DFT results

Calculations on ThCr2Si2-type KNi2Se2 [#139] with DFT-r2SCAN yield a colour CIELAB (L*) of 64, a colour CIELAB (a*) of -13, a colour CIELAB (b*) of -4 and a colour CIELAB (C*) of 14. Calculations on hexagonal Au1 Mn1 Zn4 [#191] with DFT-r2SCAN yield a colour CIELAB (L*) of 83, a colour CIELAB (a*) of -2, a colour CIELAB (b*) of -1 and a colour CIELAB (C*) of 3. Calculations on trigonal Al7 Mg2 [#162] with DFT-r2SCAN yield a colour CIELAB (L*) of 95, a colour CIELAB (a*) of -1, a colour CIELAB (b*) of 0.00 and a colour CIELAB (C*) of 1. With DFT-r2SCAN, we obtain for tetragonal Ca1 Cu1 Sb2 [#129] a colour CIELAB (L*) of 73, a colour CIELAB (a*) of 10, a colour CIELAB (b*) of 26 and a colour CIELAB (C*) of 28. Calculations on rhombohedral Mo6 S8 Sc1 [#148] with DFT-r2SCAN yield a colour CIELAB (L*) of 72, a colour CIELAB (a*) of 2, a colour CIELAB (b*) of 2 and a colour CIELAB (C*) of 3. With DFT-r2SCAN, we obtain for Nb6AuIn [Pm-3] a colour CIELAB (L*) of 83, a colour CIELAB (a*) of 2, a colour CIELAB (b*) of 3 and a colour CIELAB (C*) of 3. Calculations on Rh3SnB [I4/mcm] with DFT-r2SCAN yield a colour CIELAB (L*) of 76, a colour CIELAB (a*) of 2, a colour CIELAB (b*) of 5 and a colour CIELAB (C*) of 6. With DFT-r2SCAN, we obtain for tetragonal Al1 Hf1 Y1 [#129] a colour CIELAB (L*) of 77, a colour CIELAB (a*) of 6, a colour CIELAB (b*) of 6 and a colour CIELAB (C*) of 8. With DFT-r2SCAN, we obtain for monoclinic Fe1 V4 [#12] a colour CIELAB (L*) of 81, a colour CIELAB (a*) of 2, a colour CIELAB (b*) of 3 and a colour CIELAB (C*) of 3. With DFT-r2SCAN, we obtain for tetragonal Cu4 Ge3 In1 Sr2 [#115] a colour CIELAB (L*) of 79, a colour CIELAB (a*) of 0.00, a colour CIELAB (b*) of 24 and a colour CIELAB (C*) of 24. With DFT-r2SCAN, we obtain for LaIrGa [P-62m] a colour CIELAB (L*) of 76, a colour CIELAB (a*) of 2, a colour CIELAB (b*) of -3 and a colour CIELAB (C*) of 3. With DFT-r2SCAN, we obtain for orthorhombic Hf2 Ir3 Zr1 [#65] a colour CIELAB (L*) of 75, a colour CIELAB (a*) of 5, a colour CIELAB (b*) of 8 and a colour CIELAB (C*) of 9. With DFT-r2SCAN, we obtain for hexagonal Au3 Pd2 Y3 [#189] a colour CIELAB (L*) of 72, a colour CIELAB (a*) of 8, a colour CIELAB (b*) of -1 and a colour CIELAB (C*) of 8. With DFT-r2SCAN, we obtain for rhombohedral Rh1 Ru3 Y2 [#166] a colour CIELAB (L*) of 87, a colour CIELAB (a*) of -1, a colour CIELAB (b*) of 3 and a colour CIELAB (C*) of 3. Calculations on hexagonal Al2 Pd1 Zr6 [#189] with DFT-r2SCAN yield a colour CIELAB (L*) of 80, a colour CIELAB (a*) of 0.00, a colour CIELAB (b*) of -1 and a colour CIELAB (C*) of 1. With DFT-r2SCAN, we obtain for Sc4CoCu2Al [R-3m] a colour CIELAB (L*) of 73, a colour CIELAB (a*) of 2, a colour CIELAB (b*) of 0.00 and a colour CIELAB (C*) of 2.